Simulation summary

formula & space group & case & theory & remark & result \\
\hline
H-terminated Si(001)-(2×1) stepped surface whose SB step edges are rebonded & - & reaction SiH4(g) + H* → SiH3* + H2(g) (exchange with a surface group; the molecule's Si atom gives one of its own H atoms to the leaving group, and takes the surface's) at a surface Si atom that is rebonded to a step, 4.73 nm² surface cell & ωB97M-V//r2SCAN+rVV10 & not checked against measurements & adsorption energy before reaction (negative if bound) -0.27 eV; reaction energy (from the separated reactants to the separated products) -0.08 eV; reaction energy (from the separated reactants to the adsorbed products, before desorption) -0.15 eV; desorption energy of the gaseous product 0.07 eV \\
Mo(110) with 3.6 F per nm² on its terrace & - & etch step *MoF3 + *F → MoF4(g) (the Mo is an adatom, and takes F from the terrace), 1.12 nm² cell & rev-vdW-DF2//r2SCAN+rVV10 & not checked against measurements; the open-shell product is less sure & overall barrier (largest rise from any state to a later one, desorption included) 4.16 eV \\
Al(EtCp) adsorbed on Al/Ir-terminated IrAl(110) & - & - & rev-vdW-DF2 & this method missed its lab check & adsorption energy (negative if bound) -3.55 eV; formation energy (against Al(s), CH4(g) and H2(g)) 4.30 eV \\
sapphire (alumina) & - & vacancy–Mg complex (v$_{\mathrm{O}}$–Mg$_{\mathrm{Al}}$), charge 0, spin 1/2, about C1 symmetry, nucleus: Al with 5 O at 1.79 to 1.98 Å, 3.72 Å from the atom with the most spin & r2SCAN on HSE06 geometries & the isotropic part lacks core polarization & isotropic ²⁷Al hyperfine coupling a 35.8 MHz; axial ²⁷Al hyperfine coupling b (A∥ = a + 2b) 5.87 MHz \\
3C-silicon carbide & - & Si-site Ni, lowest-energy structure taken separately for each charge & r2SCAN meta-GGA & not checked against measurements & transition level above valence band (+1/0) 0.41 eV; pressure coefficient of the transition level's height above the valence band (+1/0) 5 meV/GPa; pressure coefficient of the transition level's depth below the conduction band (+1/0) -8 meV/GPa \\
cubic aluminum arsenide & - & As-site F, q = +2, F relaxed off-site, no electron–phonon scattering & r2SCAN + T-matrix and Boltzmann transport & this method missed its lab check on dopants that give free carriers; the defect's scattering is probably a little low & lattice thermal conductivity at 300 K (1e17 defects/cm³) 99.9 W/(m K); lattice thermal conductivity at 300 K (1e18 defects/cm³) 94.6 W/(m K); lattice thermal conductivity at 300 K (1e19 defects/cm³) 66.3 W/(m K); lattice thermal conductivity at 300 K (1e20 defects/cm³) 26.1 W/(m K); lattice thermal conductivity at 300 K (1e21 defects/cm³) 8.66 W/(m K) \\
structural model 2 of SiO$_2$ on (001)-oriented Si & - & O atom (bonded to 1 H at 0.98 Å and 2 Si at 1.77 to 1.78 Å; bonded to the added H; 4.8 Å into the amorphous SiO2 from the interface) at interstitial H (charge +1; 5.4 Å into the amorphous SiO2 from the interface) in a stack & HSE06 ΔSCF & atoms' shifts narrowly missed their lab check; one small model of the interface & core-level O 1s binding-energy shift (relative to the same atom without the defect) 4.03 eV \\
S on the Ni site at the (110) twin boundary in MnP-type NiSi & - & substitutional at the most open Ni site, one solute per 0.68 nm² & r2SCAN meta-GGA & not checked against measurements & segregation energy from a substitutional site in bulk NiSi (negative if bound) -0.39 eV \\
AlN (10$\bar{1}$0) surface, NH$_2$:Al = 1:1 and H:N = 1:1 in the top layer, NH$_2$ on Al and H on N & - & reaction N-H* + AlMe3 → N-AlMe2* + CH4 (first ligand exchange), 0.93 nm² surface cell & ωB97M-V//r2SCAN+rVV10 & not checked against measurements & adsorption energy before reaction (negative if bound) -1.46 eV; reaction energy (from the separated reactants to the separated products, at the best site found) -2.61 eV \\
hydrogenated a-SiCN containing 21 atom % H (Si$_{46}$N$_{32}$C$_{26}$H$_{28}$ supercell) & - & reaction Si-H + HF → Si-F + H2 of one molecule with one Si-H bond, for a single site chosen for its low-energy transition state, bond length 1.47 Å, the Si under attack bound to 1 H, 2 N and 1 C and the departing H to 1 Si & PBE0-D3(BJ) on r2SCAN+rVV10 geometries & the same calculation in r2SCAN+rVV10 missed its lab check on reaction energies; the glass is a bond-switching model; this glass's gap and easiest reactions may be those of defects & reaction energy (from the free gas and the empty glass, with the by-product removed to the gas, negative if favourable) -1.05 eV \\
OH-terminated amorphous SiO$_2$ (4.1 OH nm⁻²) & - & N atom (in C10H31N5Ta; bonded to 2 C and Ta; one of 4 alike) of reacted Ta(NMe2)5 (turned into C10H31N5Ta (with H from the slab, on O)), adsorbate coverage of 0.69 per nm² & r2SCAN ΔSCF on r2SCAN+rVV10 geometries & not checked against measurements; one small patch, and a learned potential made the glass; the surface is metastable, as it has a lower form; other products may be lower & core-level N 1s binding-energy shift (relative to N bonded to 2 C and Ta in gaseous Ta(NMe2)5, the mean over its unlike such atoms) -0.12 eV; initial-state part of the N 1s shift (relative to N bonded to 2 C and Ta in gaseous Ta(NMe2)5, the mean over its unlike such atoms) 0.52 eV; final-state (screening) part of the N 1s shift (relative to N bonded to 2 C and Ta in gaseous Ta(NMe2)5, the mean over its unlike such atoms) -0.64 eV \\
scandium-doped tetragonal HfO$_2$ (space group P42/nmc) with Sc on 6.25% of its cation sites and compensating vacancies on 1.56% of its O sites & - & lattice-matched to the polar phase's (001) plane under -1% biaxial strain, own minimum-energy orientation, cation disorder from a single Hf$_{30}$Sc$_2$O$_{63}$ SQS & r2SCAN+rVV10 & - & volume per cation site 32.54 Å³; mean in-plane stress (positive if tensile) -3.3 GPa \\
a-InGaZnO$_4$ (low density, 5.24 g/cc) & - & Zn atom (neighbours O at 1.85, 1.86 and 2.00 Å; nearest metal Ga at 2.72 Å; 4.1 Å from the defect) at an O vacancy (charge +1; the missing O was bonded to 1 In, 1 Ga and 1 Zn; nearest metals In at 1.8 Å, Zn at 2.1 Å, Ga at 2.8 Å, In at 3.0 Å and Ga at 3.3 Å) & r2SCAN meta-GGA & not checked against measurements; a learned potential made the glass; the isotropic part lacks core polarization; this form is never the stable one in HSE06 & isotropic ⁶⁷Zn hyperfine coupling 23.9 MHz; principal ⁶⁷Zn hyperfine value (smallest in size) 23.4 MHz; principal ⁶⁷Zn hyperfine value (middle in size) 23.5 MHz; principal ⁶⁷Zn hyperfine value (largest in size) 24.9 MHz \\
monoclinic hafnium oxide & P2$_1$/c, no. 14 & O–Si complex (O$_{\mathrm{i}}$–Si$_{\mathrm{Hf}}$), charge -1, spin 1/2, about C1 symmetry, nucleus: Hf with 7 O at 2.06 to 2.20 Å, 2.14 Å from the atom with the most spin & r2SCAN on HSE06 geometries & this charge is never the stable one & net spin on the atom (in its Voronoi cell) 0.000 electrons \\
gas-phase dissociation HfCp2(NH2)2 → HfCp(NH2)2 + Cp & - & - & PBE0-D3(BJ)//ωB97X-D3(BJ) & not checked against measurements & bond dissociation energy at 0 K 3.84 eV \\
SiHCl$_2$ on the (111) surface of nickel & - & - & r2SCAN+rVV10//rev-vdW-DF2 & the same calculation in rev-vdW-DF2 missed its lab check; some starts fell apart, so it may be short-lived & formation energy (against HCl(g), SiH4(g) and H2(g)) -3.26 eV \\
amorphous mixed oxide of indium, gallium and zinc in the atomic proportions 2:1:2 & - & Zn atom (neighbours O at 1.91, 1.97 and 1.99 Å; H at 1.79 Å; nearest metal In at 2.94 Å; 1.79 Å from the defect) at an O vacancy holding two H (charge +1; as two H on metals; the missing O was bonded to 3 In and 1 Zn; nearest metals In at 2.0 Å, Zn at 2.1 Å, In at 2.3 Å, In at 2.5 Å and Zn at 3.6 Å) & r2SCAN meta-GGA & a learned potential made the glass; the structure isn't a minimum in HSE06; this form is never the stable one in HSE06 & net s spin on the atom (in its PAW sphere) 0.000 electrons; net p spin on the atom (in its PAW sphere) 0.005 electrons; net d spin on the atom (in its PAW sphere) 0.007 electrons \\
Si(NH$_2$)F$_2$-NH$_2$ + H$_3$O⁺ acid hydrolysis reaction in water (Si–N cleavage, silicon nitride cluster model) & - & associative pathway, 3 additional explicit waters, etchant concentration 1 mol/L & ωB97M-V/C-PCM//B3LYP-D4 & this method missed its lab check & Gibbs energy of the fourth transition state relative to the separated reactants (Si-O forms, 25 °C) -51.1 kJ/mol; Gibbs energy of the fifth intermediate relative to the separated reactants (adduct, 25 °C) -79.7 kJ/mol; Gibbs energy of the fifth transition state relative to the separated reactants (Si-N breaks and H transfer, 25 °C) -12.3 kJ/mol; Gibbs energy of the product complex relative to the separated reactants (25 °C) -123.2 kJ/mol \\
TiSi2 & Fddd & interstitial Si, with a the shortest axis and c the longest & r2SCAN meta-GGA & not checked against measurements & migration volume (along a) 0.7 Å³; Vineyard attempt frequency (along a) 1.2 THz; magnitude of the saddle's imaginary frequency (along a) 1.2 THz \\
free-standing slab model of the anatase (I41/amd) TiO$_2$ (100) surface containing 8 cation layers & - & 2×1 supercell, 4 × (NH substituted for O) per 72 Å² cell on each surface & r2SCAN+rVV10 & not checked against measurements & surface energy (mean of both faces, relative to the crystal and free NH3 and H2O at 0 K) 1.8 J/m²; energy change from the bare film (per O replaced by NH, taking up NH3 and giving off H2O, negative if favorable) 0.925 eV \\
wurtzite AlN with Sc on 8.33% of the cation sites & - & (0001) film at -1% biaxial strain, one quasi-random Al44Sc4N48 cell, lowest unconstrained path found for polarization reversal in 48 formula units & r2SCAN meta-GGA & not checked against measurements & switching barrier 81.9 meV per formula unit \\
amorphous Si$_3$N$_4$, surface groups: 4.3 NH$_2$/nm² + 4.3 NH/nm² & - & reaction NH2* + CF3C2H4SH → C3H4F3S* + NH3, 1.16 nm² surface unit cell, gas-phase pressure of 10 Pa & transition-state theory on rev-vdW-DF2//r2SCAN+rVV10 & this method missed its lab check on sticking probabilities; its edge-sharing tetrahedra may be unusually reactive; one patch of a glass that a learned potential made; the slab has a lower form & Arrhenius activation energy of the reaction from the adsorbed state (250 °C) 0.93 eV; log10 of the rate constant of the reaction from the adsorbed state in s⁻¹ (250 °C) 2.8; log10 of the reverse rate constant in s⁻¹ (250 °C) 1.4; log10 of the reaction probability per collision (250 °C) -8.8 \\
amorphous In-Ga-Zn oxide (In:Ga:Zn = 3:2:1) & - & O atom (neighbours Ga at 1.87 Å (which has 4 O), Ga at 1.92 Å (4 O), Ga at 1.92 Å (4 O); 2.65 Å from the defect) at an O vacancy holding one H (charge +1; as H on metal; the missing O was bonded to 2 In and 2 Ga; nearest metals Ga at 2.1 Å, In at 2.2 Å, In at 2.2 Å, Ga at 2.4 Å and In at 3.5 Å) & HSE06 on r2SCAN geometries & such values missed their lab check; a learned potential made the glass & quadrupole coupling C_Q of ¹⁷O 4.98 MHz; field-gradient asymmetry η 0.08 \\
HF$_2$⁻-induced splitting of Ge(OH)$_3$-OGeH$_3$ (GeO$_2$ model cluster) at its Ge–O bond under aqueous conditions & - & associative pathway, 3 additional explicit waters, etchant concentration 1 mol/L & r2SCAN-D4/SMD//B3LYP-D4 & this method missed its lab check & Gibbs energy barrier at 25 °C (largest rise from the reactants or any minimum reached first) 30.4 kJ/mol; log10 of the Eyring rate per bond in s⁻¹ (25 °C, 1 mol/L of etchant) 7.5 \\
amorphous In-Ga-Zn oxide (In:Ga:Zn = 1:4:1) & - & O atom (bonded to 2 Ga and 1 Zn at 1.81 to 2.00 Å), defect-free, quenched sample 2 & HSE06 on r2SCAN geometries & such values missed their lab check; a learned potential made the glass & quadrupole coupling C_Q of ¹⁷O 4.88 MHz \\
PF$_3$ on the Al-terminated (100) surface of RuAl & - & - & detailed balance with unit sticking on r2SCAN+rVV10//rev-vdW-DF2 & the same calculation in rev-vdW-DF2 missed its lab check on binding energies; an adsorbate has partly split; some starts fell apart, so it may be short-lived & log10 of the desorption rate constant in s⁻¹ (200 °C) -1.1; log10 of the desorption rate constant in s⁻¹ (300 °C) 1.8; log10 of the desorption rate constant in s⁻¹ (400 °C) 3.8 \\
bixbyite indium oxide & - & In-site Al, In site type: 6 × O at mean 2.19 Å, spin polarization 1 μB at q = +1 and 0 μB at q = 0, metastable minimum used for q = 0 & DD-r2SCAN + one-dimensional multiphonon theory with HSE06 coupling & other routes probably dominate; such values missed their lab check badly, and real capture can be far faster & direct multiphonon capture cross-section at 300 K (electron capture at charge +1) 6.2e-19 cm² \\
amorphous mixed oxide of indium, gallium and zinc in the atomic proportions 2:2:1 & - & Ga atom (bonded to 5 O at 1.88 to 2.08 Å), defect-free, melt-quenched sample 6 & HSE06 on r2SCAN geometries & such values missed their lab check; a learned potential made the glass & quadrupole coupling C_Q of ⁷¹Ga 14.1 MHz \\
Ir adatom on free-standing 1L 1H-MoTe$_2$ with one V_Mo point defect & - & - & RPBE on r2SCAN+rVV10 geometries & the same calculation in r2SCAN+rVV10 missed its lab check & binding energy (at its deepest site, against the free atom, positive if bound) 8.55 eV; energy relative to the free atom (at the transition state for passing through) -4.26 eV; energy relative to an adatom on the pristine sheet (at its deepest site) -5.82 eV; energy relative to an adatom on the pristine sheet (at the transition state for passing through) -1.54 eV \\
the gas-phase reaction AlH2(OtBu) → AlH + tBuOH & - & - & PBE0-D3(BJ) & not checked against measurements & activation enthalpy at 298 K (one step) 278.4 kJ/mol; activation entropy at 298 K and 1 bar (one step) 6 J/(mol K) \\
Ru & P63/mmc & jump of one solute Al atom into a neighboring Ru vacancy, 2.64 Å jump with fractional vector 0.33, 0.67, 0.5 & RPBE + a wind-force scattering model & the same calculation in r2SCAN missed its lab check; its sign is often wrong in transition metals & electron-wind coefficient K, the wind's effective charge times the resistivity (negative if pushed along the electron flow) (current along the jump) 71 μΩ cm \\
Er:ZrO$_2$ in the antipolar Pbca phase, 6.25 cation% Er, with compensating V_O on 1.56% of O sites & - & fully relaxed, single Zr$_{30}$Er$_2$O$_{63}$ SQS & r2SCAN meta-GGA & not checked against measurements & energy relative to the polar Pca21 phase -5.7 meV per formula unit \\